Computed values

MnCuGa [P63/mmc] by r2SCAN => volume 14 Å³ per atom